Computed values

Compound; Symmetry; Case; Method; Remark; Result
ordered CdTe0.25S0.75; P-43m; -; DFT (r2SCAN); -; "largest normal-mode wavenumber at the simulation cell's Brillouin-zone center 263.3 cm^-1; formation energy referenced to the F-43m phases of CdTe and CdS 32.00 meV/atom"
zinc metagermanate (ZnGeO3); Amm2; +2.4% uniaxial strain along [010], other dimensions held; DFT (r2SCAN); -; computed Eg^dir 2.003 eV
Ti2TaSb; P4/mmm; -; DFT (r2SCAN); -; "product of resistivity and electron mean free path in the ab plane 14.62 10⁻¹⁶ Ω m²; ρ0λ along c 11.80 10⁻¹⁶ Ω m²"
Li2ThSnSe4; P2/m; -; rVV10; doubtful; harmonic mean of the directional hole effective masses 0.537 m0
L12 Mn3Ge; -; +1.2% uniaxial strain along [001]; DFT (r2SCAN); without LO-TO splitting; highest phonon wavenumber at q = 0 (without LO–TO splitting) 263 cm^-1
Ti3Pt2PdIn2Al; Amm2; -; DFT (PBEsol); doubtful: the average over energy may be far from the value at the Fermi level itself, and can even change the other way; density of electronic states g(E) within roughly 0.2 eV on either side of the Fermi level 0.713 states/eV per atom
ZrNbGa2Sb2; P4mm; -; hybrid DFT (HSE06); -; computed bandgap energy 0.00 eV
TaMoNiAl; F-43m; -; DFT (r2SCAN); without LO-TO splitting; highest phonon wavenumber at q = 0 (without LO–TO splitting) 302 cm^-1
In3Ga3AlP7; R3m; -; GFN1-xTB (tight binding); -; average volume per atom 23.6 Å3/atom
ordered Mo1.5W0.5N; Pmm2; +1% uniaxial strain along [001]; DFT (PBEsol); without LO-TO splitting; highest phonon wavenumber at q = 0 (without LO–TO splitting) 583 cm^-1
Mo6B2Ge; P312; -; DFT (PBEsol); -; compression modulus 179 GPa
VMoS4; Amm2; -; r²SCAN+D3(BJ); -; formation enthalpy -1.05 eV per atom
TaCu2Al; P4/mmm; -; DFT (r2SCAN); -; "crystal density 9.909 g/cm³; average nearest-neighbour interatomic distance 2.701 Å; lattice constant a 3.847 Å; unit-cell edge length c 3.793 Å; mean bond length between the Ta site and its 12 nearest neighbours 2.708 Å"
Ba4N2FCl; R-3m; -; PET-MAD-S 1.6 (machine-learned potential); -; average volume per atom 25.5 Å3/atom
In7As2Bi5; R3m; -; r²SCAN+D3(BJ)-ATM; -; formation enthalpy -0.10 eV per atom
Rb2SrIn; P4/mmm; -; HISS+SOC; without LO-TO splitting; highest phonon wavenumber at q = 0 (without LO–TO splitting) 71 cm^-1